According to DD-PBE0 on HSE06 geometries, a carbon dopant on an oxygen site complexed with a nitrogen dopant on an oxygen site (CO–NO) in baddeleyite (zirconia) (charge 0, spin 1/2, on the O site with 4 Zr at a mean 2.21 Å and the O site with 3 Zr at a mean 2.09 Å, about C1 symmetry, nucleus: O with 3 Zr at 2.06 to 2.14 Å, 4.95 Å from the atom with the most spin) (remark: this charge is never the stable one) has an isotropic hyperfine parameter a for ¹⁷O of -10.6 MHz, a ¹⁷O anisotropic hfi parameter (A∥ − a)/2 of -1.58 MHz, a ¹⁷O quadrupolar coupling constant CQ of -0.92 MHz and a ∫(ρ↑ − ρ↓) dV over the atom's Voronoi cell of 0.010 electrons.
At the HSE level, C on O's site next to F on O's site in HfO2 (space group Pca21) (charge +2, spin 1/2, on the O site with 3 Hf at a mean 2.10 Å and the O site with 3 Hf at a mean 2.10 Å, about C1 symmetry, nucleus: O with 4 Hf at 2.12 to 2.23 Å, 4.61 Å from the atom with the most spin) (remark: the electron may be partly the host's own) shows an isotropic hyperfine parameter a for ¹⁷O of -7.10 MHz, a ¹⁷O anisotropic hfi parameter (A∥ − a)/2 of -1.43 MHz, a ¹⁷O quadrupolar coupling constant CQ of -1.55 MHz, a ηQ of 0.08, a ∫(ρ↑ − ρ↓) dV over the atom's Voronoi cell of 0.009 electrons and a site-projected net spin of s character (PAW sphere) of 0.001 electrons.
According to r2SCAN on HSE06 geometries, a gold dopant on an aluminum site (AuAl) in sapphire (alumina) (charge +1, spin 1/2, about C1 symmetry, nucleus: O with 3 Al at 1.82 to 1.95 Å and 1 Au at 2.10 Å, 2.1 Å from the atom with the most spin) (remark: in a test radical the isotropic part was over 25% off the all-electron value) has an isotropic hyperfine parameter a for ¹⁷O of -89.9 MHz and a ¹⁷O anisotropic hfi parameter (A∥ − a)/2 of -36.9 MHz.